Calculated properties

Calculations on NbCrGe (#189) with r2SCAN+rVV10 yield a magnetic moment of 0.78 μ_B/atom.